Calculated properties

crystal & space group & method & result \\
\hline
LaMn2Si & R3m & r²SCAN & shear modulus of elasticity 51.8 GPa; Young's modulus of elasticity 123 GPa; Poisson ratio (ν) 0.19; density ρ 5.53 g/cm^3; inverse volume compressibility 66.7 GPa; universal elastic anisotropy index 0.24 \\
Np2ScCs3Se6 & C2/m & r2SCAN+rVV10 & electron DOS mass m_de 0.68 m_0; effective density of states in the conduction band at 300 K 1.4e+19 cm⁻³; energy difference from the first conduction band to the next with the same spin 0.38 eV; spin splitting between the conduction band edges 0.25 eV; effective mass (holes) 0.94 m_0; density of states effective mass of holes 0.91 m_0 \\
AlW2V & Ama2 & r²SCAN & V 3d orbital occupancy per atom 3.9; vanadium 3d band centre (filled states only, Fermi level at zero) -1.52 eV; W 5d orbital occupancy per atom 5.1; tungsten 5d band centre (filled states only, Fermi level at zero) -2.35 eV; Al 3p orbital occupancy per atom 2.4; aluminum 3p band centre (filled states only, Fermi level at zero) -3.06 eV \\
Ca(NH3BH3)2(BH4)2 & Aea2 & r2SCAN+rVV10 & d_NN(N–H) 1.02 Å; d_NN(B–H) 1.21 Å; d_NN(Ca–H) 2.37 Å \\
C8H18Cl4N2O4Pt & P21/c & r2SCAN+rVV10 shifted to the HSE06 gap & direct-transition absorption onset at α = 1 × 10⁴ cm⁻¹ 3.82 eV; calculated optical absorption onset relative to E_g 0.09 eV; direct-transition absorption onset at α = 10 × 10⁴ cm⁻¹ 5.59 eV; optical absorption coefficient for vertical transitions at a wavelength of 589 nm 0.00 per μm; maximum theoretical PV efficiency for a 0.5-micrometer-thick absorber (direct absorption only) 0.2 % \\
VSrF7 & P21/m & r²SCAN & effective electron mass in the c direction 19 m_0; b-axis electron effective mass 42 m_0 \\
CsRbGeOS2 & C2/m & r2SCAN + spin-orbit coupling & spin splitting of the valence band 0.00 meV; VB spin-splitting coefficient α 0.00 eV Å; spin-orbit-induced spin splitting in the conduction band 0.00 meV; k-linear conduction-band spin-splitting coefficient 0.00 eV Å \\
PdCu5Y2Ba4O14 & Fmmm & HSE & magnitude of the largest Cu magnetic moment within atomic spheres 0.68 Bohr magnetons; magnitude of the largest Pd magnetic moment within atomic spheres 0.33 Bohr magnetons; magnitude of the largest O magnetic moment within atomic spheres 0.15 Bohr magnetons \\
SrPtH3 & C2/c & r2SCAN shifted to the HSE06 gap & calculated optical absorption onset relative to E_g 0.31 eV; direct-transition absorption onset at α = 10 × 10⁴ cm⁻¹ 2.77 eV; optical absorption coefficient for vertical transitions at a wavelength of 589 nm 0.00 per μm; maximum theoretical PV efficiency for a 0.5-micrometer-thick absorber (direct absorption only) 11.6 % \\
InCoHf & Cmcm & r²SCAN & imaginary part of the dielectric constant due to interband transitions at 3 eV 17; imaginary part of the dielectric constant due to interband transitions at 5 eV 10 \\
WSr2BaN4 & Pmn21 & r²SCAN & d_NN(W–N) 1.86 Å; d_NN(Sr–N) 2.43 Å; d_NN(Ba–N) 2.56 Å \\
ZrSmF7 & P21/c & r²SCAN & inverse volume compressibility 44.9 GPa \\
Pu2N2Te & I4/mmm & r²SCAN & spontaneous magnetization 0.96 T; spin polarisation P(E_F) 100 % \\
Cs2PaU2S6 & C2/m & r2SCAN+rVV10 shifted to the HSE06 gap & n (E ∥ b, λ = 589 nm) 1.83; refractive index for 589 nm light polarised at an angle of 6° to the a-axis 1.91; RI at 589 nm (close to the ab-plane normal) 2.23 \\
RbAs4O6At & P6/mmm & r2SCAN+rVV10 & electron DOS mass m_de 0.44 m_0; effective density of states in the conduction band at 300 K 7.2e+18 cm⁻³; energy difference between the first and second conduction bands 0.13 eV; effective mass (holes) 0.87 m_0; density of states effective mass of holes 2.4 m_0; effective valence band density of states (300 K) 9.3e+19 cm⁻³ \\
Rb6MgO4 & P63mc & r2SCAN shifted to the HSE06 gap & static index of refraction (electronic only) 1.77; optical dielectric constant 3.14; index of refraction at 589 nm 1.83; Δn(λ → ∞) 0.019; birefringence Δn at 589 nm 0.025; direct-transition absorption onset at α = 1 × 10⁴ cm⁻¹ 3.01 eV \\